Ti3Al5 in Pmmm, no. 47, uniaxially strained by -1% along [100] by EAM (force field) -> strain energy E_s 0.610 meV/atom, longitudinal stress in uniaxial tension (+) or compression (−) -1.173 GPa
CsAgMgSe2 in P-4m2, no. 115 by PBEsol -> calculated minimum vertical band gap 0.571 eV